Simulation summary

formula, space group, functional, result
monoclinic SnRhSr2O6, P21/c, r2SCAN shifted to the HSE06 gap, "calculated onset energy in excess of the band gap Eg 0.17 eV; direct optical absorption onset E_onset at 10 μm⁻¹ 1.73 eV; ideal solar cell efficiency η (thickness L = 0.5 μm, direct absorption) 23.8 %"
LiCuSe, Pnma, r2SCAN shifted to the HSE06 gap, "calculated onset energy in excess of the band gap Eg 0.11 eV; direct optical absorption onset E_onset at 10 μm⁻¹ 2.89 eV; absorption coefficient at 589 nm from direct transitions 2.8 per μm; ideal solar cell efficiency η (thickness L = 0.5 μm, direct absorption) 24.7 %"
rhombohedral AuSbSe2, R-3m, r2SCAN+rVV10 shifted to the HSE06 gap, "calculated onset energy in excess of the band gap Eg 0.97 eV; direct optical absorption onset E_onset at 10 μm⁻¹ 2.05 eV; absorption coefficient at 589 nm from direct transitions 13 per μm; ideal solar cell efficiency η (thickness L = 0.5 μm, direct absorption) 9.4 %"
tetragonal BiInPd2Hf2, I-42d, r2SCAN shifted to the HSE06 gap with spin–orbit coupling, "calculated onset energy in excess of the band gap Eg 0.51 eV; direct optical absorption onset E_onset at 10 μm⁻¹ 1.33 eV; absorption coefficient at 589 nm from direct transitions 48 per μm; ideal solar cell efficiency η (thickness L = 0.5 μm, direct absorption) 9.0 %"
Tl2U2HfSe6, C2/m, r2SCAN+rVV10 shifted to the HSE06 gap, "calculated onset energy in excess of the band gap Eg 0.15 eV; direct optical absorption onset E_onset at 10 μm⁻¹ 0.89 eV; ideal solar cell efficiency η (thickness L = 0.5 μm, direct absorption) 19.4 %"
CaCu2O3, Cmmm, r2SCAN shifted to the HSE06 gap, "calculated onset energy in excess of the band gap Eg 0.57 eV; direct optical absorption onset E_onset at 10 μm⁻¹ 3.57 eV; absorption coefficient at 589 nm from direct transitions 0.00 per μm; ideal solar cell efficiency η (thickness L = 0.5 μm, direct absorption) 0.8 %"
Ba2Ti5O9, Pmm2, r2SCAN+U shifted to the HSE06 gap, "calculated onset energy in excess of the band gap Eg 0.28 eV; direct optical absorption onset E_onset at 10 μm⁻¹ 0.93 eV; absorption coefficient at 589 nm from direct transitions 23 per μm; ideal solar cell efficiency η (thickness L = 0.5 μm, direct absorption) 7.2 %"
BaEuCu2S2F2, P4mm, r2SCAN shifted to the HSE06 gap, "calculated onset energy in excess of the band gap Eg 0.16 eV; direct optical absorption onset E_onset at 10 μm⁻¹ 3.20 eV; absorption coefficient at 589 nm from direct transitions 0.00 per μm; ideal solar cell efficiency η (thickness L = 0.5 μm, direct absorption) 12.2 %"
TlAgF2, Amm2, r2SCAN shifted to the HSE06 gap, "calculated onset energy in excess of the band gap Eg 0.19 eV; direct optical absorption onset E_onset at 10 μm⁻¹ 2.55 eV; absorption coefficient at 589 nm from direct transitions 0.00 per μm; ideal solar cell efficiency η (thickness L = 0.5 μm, direct absorption) 13.0 %"
NaCuZr2Se5, Cmcm, r2SCAN shifted to the HSE06 gap, "calculated onset energy in excess of the band gap Eg 0.35 eV; direct optical absorption onset E_onset at 10 μm⁻¹ 2.18 eV; absorption coefficient at 589 nm from direct transitions 9.8 per μm; ideal solar cell efficiency η (thickness L = 0.5 μm, direct absorption) 23.0 %"
monoclinic PdBi2Li8O10, C2/m, r2SCAN shifted to the HSE06 gap, "calculated onset energy in excess of the band gap Eg 0.49 eV; direct optical absorption onset E_onset at 10 μm⁻¹ 3.67 eV; absorption coefficient at 589 nm from direct transitions 0.00 per μm; ideal solar cell efficiency η (thickness L = 0.5 μm, direct absorption) 4.4 %"
tetragonal MoGaMnO6, P42nm, r2SCAN+U shifted to the HSE06 gap, "calculated onset energy in excess of the band gap Eg 0.33 eV; direct optical absorption onset E_onset at 10 μm⁻¹ 2.13 eV; absorption coefficient at 589 nm from direct transitions 9.3 per μm; ideal solar cell efficiency η (thickness L = 0.5 μm, direct absorption) 26.5 %"